## LiY2Ag in P4/mmm
PBEsol results
bulk modulus: 47 GPa

## IrCu in P4/nmm
LDA results
bulk modulus: 273 GPa